DFT results

crystal & space group & case & functional & donor level below the CBM (DD-RSH-CAM) [eV] & defect acceptor ionization energy E$_A$ − E$_V$ from DD-RSH-CAM [eV] & min(E$_T$ − E$_V$, E$_C$ − E$_T$) for the deepest defect level in DD-RSH-CAM [eV] & H⁺ interstitial formation energy for E$_F$ at the top of the valence band (DD-RSH-CAM, chemical potential set by H$_2$ gas) [eV] \\
\hline
Ag$_3$TaTe$_4$ & P$\bar{4}$3m & H interstitial & the study of a defect in DD-RSH-CAM (with r²SCAN's lattice and size correction) & 1.56 & 0.95 & 0.95 & 1.35 \\